We ran r2SCAN+rVV10//rev-vdW-DF2 on the decomposition of chemisorbed or physisorbed CNH to surface-bound CN and H on Si/Ti-terminated Ti5Si3(0001) (remark: the same calculation in rev-vdW-DF2 missed its lab check; run without spin, with rev-vdW-DF2's change with spin added; the program warned about an electronic state) and found that its reaction barrier measured from the adsorbed reactant is 1.04 eV.
When polar orthorhombic (Pca21) Hf0.75Zr0.25O2 with Ba on 3.12% of the cation sites and compensating vacancies on 1.56% of the O sites (stress-free, one quasi-random Hf23Zr8BaO63 cell) is calculated with GGA-PBEsol (remark: not checked against measurements), the Hill bulk modulus, BH is 201 GPa and the GH is 103 GPa.
We ran HSE06 on r2SCAN+rVV10 geometries on the polar Pca2₁ phase of HfO2 with 6.25 cat.% Ba and compensating vacancies on 3.12% of O sites (zero stress, single Hf30Ba2O62 SQS, homogeneous polarization switching via Pbcm, O ions crossing the cation planes) and found that its computed band gap (at the transition state) is 5.13 eV.
We ran harmonic transition-state theory on optB88-vdW//rev-vdW-DF2 on Al(CH3CH(CH2)CH3)2* + TaCl5* → Al(CH3CH(CH2)CH3)2Cl* + TaCl4* on the Al-terminated Al3Ta(110) surface (remark: the same calculation in rev-vdW-DF2 missed its lab check on barriers; a lower minimum lies just before the saddle) and found that its log₁₀(k1/s⁻¹), forward step, per site with θ = 1 for each adsorbed reactant, T = 200 °C is 11.1, its log₁₀(k1/s⁻¹), forward step, per site with θ = 1 for each adsorbed reactant, T = 300 °C is 11.3 and its log₁₀(k1/s⁻¹), forward step, per site with θ = 1 for each adsorbed reactant, T = 400 °C is 11.4.
We ran transition-state theory on r2SCAN+rVV10 on the reaction O-H* + MoO2Cl2 → O-MoO2Cl* + HCl at a full inhibitor layer of acetic acid (bound by AcOH + OH* → C2H3O2* + H2O; 3.9 per nm²), less one molecule per cell, on amorphous Ta2O5 surface bearing 4.7 OH groups per nm² (in-plane cell area 1.27 nm², pressure of the gas 10 Pa) (remark: not checked against measurements; from a constrained structure, not a true saddle; one patch of a glass that a learned potential made; other bonds change too; the slab has a lower form; with estimated vibrations) and found that its log10(r_net / s⁻¹) per site at 250 °C, competing reactions neglected is 0.8, its log10(r_net / s⁻¹) per site at 400 °C, competing reactions neglected is 2.3 and its log10(r_net / s⁻¹) per site at 550 °C, competing reactions neglected is 1.7.
We ran r²SCAN on a Ga atom (bonded to 4 O; 3.86 Å from the defect) at an O vacancy holding one H (charge -1; as H on metal; the missing O was bonded to 2 In, 1 Ga and 1 Zn; nearest metals In at 1.5 Å, In at 1.8 Å, In at 2.6 Å, In at 2.8 Å and Ga at 3.4 Å) in amorphous 2:3:1 indium-gallium-zinc oxide (remark: such values missed their lab check; a learned potential made the glass; metals trap two of the electrons, and in HSE06 such forms are almost never as stable as charge +1) and found that its ⁷¹Ga quadrupole coupling C_Q (eQV_zz/h) is -19.6 MHz and its EFG asymmetry parameter η is 0.20.
We ran r2SCAN+rVV10 with HSE06 band edges on the Zr_Mo defect in rhombohedral MoS2 (remark: such peaks were too low in GaN) and found that its luminescence peak if a centre of charge -2 captures a hole radiatively is 0.70 eV.
We ran r²SCAN on an O vacancy in amorphous Ga-Zn oxide (Ga:Zn = 2:1) (168-atom sample no. 2) (remark: a learned potential made the glass; not checked against measurements) and found that its migration energy for long-range transport measured from the global-minimum site, charge state +2 is 1.62 eV.
We ran B2GP-PLYP-D3(BJ)//ωB97X-D3(BJ) on gaseous IrCl (name: iridium monochloride) (remark: the singlet is spin-contaminated, so the true gap is probably about twice this) and found that its Eel(S = 0) − Eel(S = 1) is 0.40 eV.
We ran HSE06 at r2SCAN's lattice on the C_i defect in β-Si3N4 (charge +3, Cs symmetry, local vibrational mode: the 2nd highest of 3) and found that its harmonic frequency is 1266 1/cm.
When gaseous Se(vinyl) (name: vinylselenium) is calculated with B2GP-PLYP-D3(BJ)//ωB97X-D3(BJ) (remark: not checked against measurements), the vertical IP is 8.64 eV, the vertical electron affinity is 1.97 eV, the adiabatic electron affinity (AEA) is 2.04 eV and the anion vertical detachment energy is 2.06 eV.
We ran r²SCAN on O at the coincidence interface of Rh(111) with β-Si3N4(0001) (one solute atom per 1.56 nm², matched at 25:3 surface cells, rotated by 30°, Si3N4 strained by 2% and 2%) (remark: not checked against measurements; an idealized interface, with no sites tried inside the Si3N4) and found that its solute trapping energy at the most stable trap site relative to an interstitial site in bulk Rh, negative if trapped is -2.76 eV.
When the gas-phase dissociative electron attachment e⁻ + InCpCl2 → InCl2 + Cp⁻ is calculated with PBE0-D3(BJ)//ωB97X-D3(BJ) (remark: not checked against measurements), the Eth (thermochemical, 0 K) is 0.40 eV.
When the N_O defect in tetragonal HfO2 (Δμi = 0 for all elements, relative to the elemental phases) is calculated with rev-vdW-DF2 with HSE06 band edges (remark: not checked against measurements), the ΔHf (EF = E_VBM + Eg/2) is 4.08 eV and the ground-state defect charge for EF − EV = Eg/2 is -1 e.
We ran transition-state theory on ωB97M-V//r2SCAN+rVV10 on the reaction O-HfI3* + H2S → O-HfI2(SH)* + HI (co-reactant's ligand exchange; following O-H* + HfI4 → O-HfI3* + HI; the grafted Hf is bonded to one O and one OH of the surface) on α-cristobalite SiO2(101) with 4.9 single silanols per nm² (1.63 nm² cell) (remark: r2SCAN+rVV10 missed its lab check on barriers; the products lie above the transition state) and found that its log10 of the rate coefficient in s⁻¹ for crossing the barrier out of the adsorbed state at 300 °C is 2.0 and its log10 of the rate coefficient in s⁻¹ for crossing the barrier out of the adsorbed state at 400 °C is 3.4.
We ran optB88-vdW//rev-vdW-DF2 on BC on Al-terminated gamma-TiAl(110) (remark: the same calculation in rev-vdW-DF2 missed its lab check) and found that its formation energy relative to BH3(g), CH4(g) and H2(g) is 0.35 eV.
When an isolated neutral As–Kr atom pair (lowest electronic state found, unrestricted calculation) is calculated with scalar-relativistic r2SCAN, the Nα − Nβ at R = 1.3 Å is 1, the Nα − Nβ at R = 1.4 Å is 1, the Nα − Nβ at R = 1.5 Å is 1, the Nα − Nβ at R = 1.6 Å is 1, the Nα − Nβ at R = 1.8 Å is 1 and the Nα − Nβ at R = 2 Å is 1.
We ran r²SCAN on an O atom (neighbours Zn at 1.94 Å (which has 3 O), Zn at 2.06 Å (3 O), In at 2.20 Å (5 O), In at 2.21 Å (5 O); 2.78 Å from the defect) at an O vacancy (charge +2; the missing O was bonded to 1 In and 3 Zn; nearest metals In at 2.0 Å, Zn at 2.0 Å, Zn at 2.3 Å, Zn at 3.1 Å and Zn at 3.2 Å) in amorphous InGaZnO4 of low density (4.75 g/cm³) (remark: not checked against measurements; a learned potential made the glass; without the cell's charged background, about 0.2 eV higher per unit of positive charge; with the core hole its sign may differ) and found that its initial-state O 1s core-level shift (CLS) from the mean O binding energy in the defect-free film is 0.70 eV and its defect-induced initial-state shift in the O 1s binding energy of the same atom is 0.72 eV.
We ran DFT-LDA on In-doped wurtzite AlN with In on 33.3% of cation sites ((0001) epitaxial film, biaxial strain of 0%, alloy modelled by one Al32In16N48 SQS, spatially uniform P reversal passing through hexagonal BN-like layers) (remark: not checked against measurements) and found that its polarization switching barrier is 513.2 meV per formula unit, its energy of the polarization-reversed state with respect to the starting state, for a fixed dopant arrangement is -0.2 meV per formula unit and its Ps = ΔP/2 along the c axis is 127.8 μC cm⁻².
We ran B2GP-PLYP-D3(BJ)//ωB97X-D3(BJ) on the gas-phase dissociation MoO2Cl2(OMe2) → MoOCl2(OMe2) + O (remark: not checked against measurements) and found that its D_0 is 6.05 eV.
We ran r2SCAN with HSE06 band edges on the Gd_Ti defect in anatase TiO2 in I4_1/amd, tetragonal (dopant-favourable growth limit, (Δμ_Gd, Δμ_Ti) = (-8.31, -7.8) eV with respect to the elements) (remark: the guest's 4f shell is frozen; not checked against measurements) and found that its formation energy in the -1 charge state with the Fermi level at the valence band maximum is 4.43 eV and its ΔHf (EF = E_VBM + Eg/2) is 2.61 eV.
We ran LAK on r2SCAN geometries on an O atom (bonded to 1 In and 3 Zn; 3.64 Å from the defect) at interstitial H (charge -1; as H on metal; nearest metals Zn at 1.6 Å, Zn at 1.9 Å, Zn at 2.8 Å, Zn at 3.0 Å and In at 3.1 Å) in amorphous 2:1:3 indium-gallium-zinc oxide (remark: such values missed their lab check; a learned potential made the glass; the structure isn't a minimum in HSE06; usually not the lowest form at this charge) and found that its ¹⁷O quadrupolar coupling constant C_Q is 2.21 MHz.
When the gas-phase reaction SiH3Br → SiHBr + H2 is calculated with PBE0-D3(BJ) (remark: the same calculation in ωB97M-V missed its lab check on main-group barriers), the transition-state enthalpy relative to reactants at 298 K, one step is 243.4 kJ mol⁻¹ and the activation entropy at 298 K and 1 bar (one step) is 16 J/(mol K).
When an O atom (bonded to 3 In; 3.07 Å from the defect) at interstitial H (charge +1; as a hydroxyl; nearest metals In at 2.7 Å, In at 2.8 Å, In at 2.9 Å, In at 3.0 Å and In at 3.1 Å) in amorphous In-Ga-Zn oxide (In:Ga:Zn = 4:1:1) is calculated with r²SCAN (remark: such values missed their lab check; a learned potential made the glass; includes a lasting rearrangement of the glass), the ¹⁷O quadrupolar coupling constant C_Q is 5.05 MHz and the EFG asymmetry parameter η is 0.35.
We ran r²SCAN on interstitial Ag in 4H-SiC in P63mc (net spin 0 μB at charge +1 and 1 μB at charge 0) (remark: one charge is never the lowest (negative U); this method missed its lab check) and found that its (+1/0) charge transition level above the VBM is 1.92 eV and its (+1/0) charge transition level below the CBM is 0.69 eV.
We ran r2SCAN on r2SCAN+rVV10 geometries on intact adsorbed HfCl4 on bare a-Al2O3 (coverage = 0.90/nm2) (remark: one small patch, and a learned potential made the glass; at best metastable, as a reacted form is lower) and found that its vacuum-level shift upon adsorption (vs. the adsorbate-free surface) is 0.59 eV.
When isolated K atom on a suspended pristine 1T-HfSe2 monolayer (at its landing site) is calculated with r2SCAN+rVV10, the net Bader charge of K is 0.89 e and the nearest-neighbour K–Se distance is 3.17 angstrom.
We ran HSE06 on r2SCAN+rVV10 geometries on Ga-doped wurtzite Al0.83Sc0.17N with Ga on 33.3% of cation sites (zero stress, one Al24Ga16Sc8N48 SQS supercell, best unconstrained minimum-energy path found for switching 48 f.u.) and found that its computed band gap (at the transition state) is 4.02 eV.
We ran optB88-vdW//rev-vdW-DF2 on CH3CH2CH2 adsorbed on the W (110) facet (remark: the same calculation in rev-vdW-DF2 missed its lab check) and found that its E_f (vs. CH4(g), H2(g)) is 0.99 eV.
We ran ωB97X-D3(BJ) on gaseous NbBr2⁺ (triplet, cation of: niobium dibromide) and found that its zero-point energy is 0.048 eV.
When NbNiAs2 in Pnma (r2SCAN structure, axes b < a < c) is calculated with GGA-PBEsol, the ballistic conductance per unit area across the (111) plane is 0.331 ×10¹⁵ S/m².
We ran r2SCAN+rVV10 on a free-standing (101) slab of polar orthorhombic (Pca21) ZrO2 with 8 cation layers (polar direction c, O → 2 F exchanges at a density of 1 per 37 Å² per surface, face signs follow the as-cut polarization) (remark: not checked against measurements) and found that its energy of the parent bulk crystal relative to the bulk monoclinic (P21/c) phase is 34.8 meV per cation.